Computed values

reaction Mo(CH2CHCH2)Cp(CO)2* → Mo(CH2CHCH2)(CO)2* + (Cp)* on Mo(321)
functional: optB88-vdW//rev-vdW-DF2
remark: the same calculation in rev-vdW-DF2 missed its lab check; the barrier may be far too high, as the path may not begin at the reactant's lowest pose
activation barrier from the adsorbed reactant: 0.80 eV
energy of the transition state relative to the gas-phase reactant: -4.38 eV

hexafluorobutadiene adsorbed on TiN(111), with a full layer of NH in the places of the next N, undissociated, 1.08 molecules/nm²
functional: r2SCAN+rVV10
remark: not checked against measurements; an idealized termination
adsorption energy (negative if bound): -0.49 eV

the (311) twin boundary in β-Sn
functional: r²SCAN
remark: not checked against measurements
work of cleaving the perfect crystal on the boundary's planes: 0.94 J/m²

wurtzite AlN, C_N defect, overall spin moment 2 μB when the defect charge is +1, 1 μB when it is 0
functional: HISS
remark: such barriers missed their lab check, and real ones can be far lower
Marcus capture barrier (hole capture at charge 0): 0.01 eV

H-decorated O vacancy near the interface of amorphous Al2O3 on amorphous InGaZnO4, 2.4 Å deep in a-InGaZnO4, measured from interface 1
functional: HSE06
remark: one site in one model
net spin moment (charge state +1): 0.00 μB
length of the H atom's shortest bond, to Ga (charge state +1): 1.641 Å
intrinsic atomic orbital (IAO) charge of the H atom (charge state +1): -0.25 e

anatase TiO2 with 1 N for O and 1 interstitial H in 8 formula units, lowest arrangement found, stress-free, space group Cm, the ideal anatase cell's axes a ≤ b
functional: GGA-PBEsol
remark: not checked against measurements; includes local shifts around the defects
mean polar displacement of Ti along a: 0.022 Å
mean polar displacement of Ti along b: 0.000 Å
mean polar displacement of Ti along c: 0.005 Å
ionic polarization from formal charges: 3.9 μC/cm²

the aqueous conversion of [CoF3(H2O)3] (octahedral, singlet) to [CoF3(H2O)2] (trigonal bipyramidal, quintet), balanced by liquid water
functional: r2SCAN-D4/SMD//B3LYP-D4 with no outer waters
remark: not checked against measurements
standard Gibbs energy change at 25 °C: -5.6 kJ/mol

ALD surface step Co(CH3CH(CH2)NC(CH3)NCH(CH3)CH3)* → Co* + CH3CH(CH2)NC(CH3)NCH(CH3)CH3* on the Al/Co-terminated CoAl(110) slab
functional: r2SCAN+rVV10//rev-vdW-DF2
remark: this method puts whole depositions too far uphill; the energy of spin polarization is rev-vdW-DF2's; the program warned about an electronic state; the slab's lower magnetic state isn't used
reaction energy (each species adsorbed separately): -0.47 eV

CCHCCO* on Ru(10-11)
functional: rev-vdW-DF2
remark: this method missed its lab check
formation energy (against CH4(g), H2O(g) and H2(g)): 4.15 eV

gas-phase reaction In(iBu)3 → InH(iBu)2 + Me2C=CH2
functional: PBE0-D3(BJ)
magnitude of the transition state's imaginary frequency: 806 cm-1
C-H distance in the transition state (breaking bond): 1.683 Å
In-C distance in the transition state (breaking bond): 2.366 Å
In-H distance in the transition state (forming bond): 1.869 Å

the transition state of the gas-phase oxidative addition W(CO)5 + SiH2Cl2 → WH(SiHCl2)(CO)5, singlet path
functional: ωB97X-D3(BJ)
Si-H distance (breaking bond): 1.48 Å
Si-H Mayer bond order (breaking bond): 0.89
W-Si distance (forming bond): 3.40 Å
W-Si Mayer bond order (forming bond): 0.05
W-H distance (forming bond): 2.59 Å
W-H Mayer bond order (forming bond): 0.04

a-InGaZnO (In:Ga:Zn = 3:2:1), In atom (bonded to 6 O at 2.08 to 2.45 Å), melt-quench model no. 1, without defects
functional: HSE06 on r2SCAN geometries
remark: such values missed their lab check, which had only other elements; a learned potential made the glass
quadrupole coupling C_Q of ¹¹⁵In: 126 MHz

NH2/NH-terminated β-Si3N4(0001) (6.0 and 6.0 nm⁻², respectively), etch step (*N)SiF3 + HCOOH(g) → *NH + SiF3(OCHO)(g) (HCOOH breaking the last Si-N back bond; once the site has reacted with 2 HF), A = 1.50 nm² per surface cell
functional: r2SCAN+rVV10
remark: this method missed its lab check on barriers
activation barrier (from the adsorbed state): 0.84 eV
transition-state energy (relative to the separated reactants): 0.08 eV
reverse barrier (from an intermediate): 1.15 eV
overall barrier (largest rise from any state to a later one, desorption included): 1.01 eV

SiMe3F adsorbed on hydroxylated monoclinic HfO2(-111), with 2.3 terminal OH and 2.3 bridging OH per nm², coverage 0.76 per nm², reacted: split into SiC3H9 (on O) and F (on Hf), 1 Si-F bond opened
functional: rev-vdW-DF2//r2SCAN+rVV10
remark: not checked against measurements; other products may be lower
reactive adsorption energy from the gas (negative if exothermic): -1.23 eV

amorphous In-Ga-Zn oxide (In:Ga:Zn = 5:1:3), H atom (of a hydroxyl; nearest O at 0.975 and 2.15 Å; its O has Zn at 2.02 Å (which has 4 O), In at 2.30 Å (5 O), In at 2.55 Å (6 O)) at interstitial H (charge -1; as a hydroxyl; nearest metals Zn at 2.6 Å, In at 2.6 Å, Zn at 3.0 Å, In at 3.0 Å and In at 3.2 Å)
functional: LAK on r2SCAN geometries
remark: such values missed their lab check, which had only other elements; a learned potential made the glass; it may ionize in a larger cell; metals trap two of the electrons, and in HSE06 such forms are almost never as stable as charge +1; includes a lasting rearrangement of the glass
quadrupole coupling C_Q of ²H: 0.272 MHz
field-gradient asymmetry η: 0.02

amorphous InGaZnO4 (cooled at 3 K/ps), mean spectrum of 8 random O atoms, defect-free, quenched sample 3, 1 eV broadening, energy scale calibrated to ZnO's measured peak
functional: r2SCAN with a full core hole
remark: not checked against measurements; a learned potential made the glass
peak cross-section of the O K-edge absorption (the only peak): 1.02 Mb

Si(100)-(2×1), with one NH2 and one H on each dimer, and every NH2 on the same side of the row, band of the symmetric N-H stretch of NH2 bonded to Si (3 modes per cell) at the reacting site before the step N-H* + SiMe3(NMe2) → N-SiMe3* + HNMe2, 1.2 nm² cell
functional: r2SCAN+rVV10
mean length of the stretching bonds: 1.014 Å
Cartesian force constant between the bond's two atoms (along the bond): 41.3 eV/Å²

zinc blende AlP [F-43m]
functional: RPBE//rev-vdW-DF2
remark: not checked against measurements; has imaginary modes
harmonic free energy of formation at 200 °C (from solid Al and black phosphorus): -0.628 eV/atom
harmonic free energy of formation at 300 °C (from solid Al and black phosphorus): -0.623 eV/atom
harmonic free energy of formation at 400 °C (from solid Al and black phosphorus): -0.618 eV/atom

interstitial O at the coincidence interface of tetragonal WSi2(110) with N-terminated TiN(111), area per solute 0.71 nm², supercell with 4:9 surface cells, rotation angle 0.2°, in-plane strains in TiN of 1.2% and 0.4%
functional: r²SCAN
remark: this method missed its lab check; an idealized interface, with no sites tried inside the TiN
Rice-Wang change in the work of separation per solute atom (negative if embrittling) (solute on the WSi2 fracture surface): -1.71 eV
change in the work of separation per area (solute on the WSi2 fracture surface): -0.39 J/m²

a-InGaZnO (In:Ga:Zn = 2:1:2), O atom (bonded to 1 Ga and 3 Zn; 3.15 Å from the defect) at an O vacancy holding one H (charge -1; as H on metal; the missing O was bonded to 1 In, 1 Ga and 1 Zn; nearest metals Ga at 1.9 Å, Zn at 1.9 Å, In at 2.2 Å, In at 3.5 Å and Ga at 3.5 Å)
functional: LAK on r2SCAN geometries
remark: such values missed their lab check; a learned potential made the glass; it may ionize in a larger cell; metals trap two of the electrons, and in HSE06 such forms are almost never as stable as charge +1
quadrupole coupling C_Q of ¹⁷O: 1.12 MHz

gas-phase electron-impact dissociative ionization e + OAc → CO2⁺ + CH3 + 2e, parent molecule: the neutral radical of the acetato ligand
functional: r2SCAN-D4//ωB97X-D3(BJ)
remark: not checked against measurements
thermochemical threshold energy at 0 K: 13.08 eV

zircon-type HfSiO4, C_O defect
functional: G₀W₀@r2SCAN + r2SCAN relaxation energies
remark: the host's gap may be too narrow; not converged with the cell's size; not checked against measurements
transition level above valence band (-1/-2): 5.08 eV

AlCl3(ads) → AlCl2(ads) + Cl(ads) on the Ir(111) surface
functional: r2SCAN+rVV10//rev-vdW-DF2
remark: the same calculation in rev-vdW-DF2 missed its lab check
activation barrier from the adsorbed reactant: 0.32 eV
energy of the transition state relative to the gas-phase reactant: -2.15 eV

gas-phase dissociative ionization e⁻ + SiH2Me2 → SiH2Me + CH3⁺ + 2 e⁻
functional: CCSD(T)//ωB97X-D3(BJ)
remark: not checked against measurements
thermochemical threshold energy at 0 K: 13.62 eV